Task: estimate the HISS result for BN₂Rb₃ [C2/c].
Answer: theoretical HISS band gap 3.13 eV and theoretical Eg^dir − Eg (HISS) 0.06 eV

Q: What does G₀W₀@r2SCAN give for O₄SbV [C2/c] (gap: G0W0)?
A: The theoretical minimum direct G0W0 band gap without excitonic effects is 3.61 eV.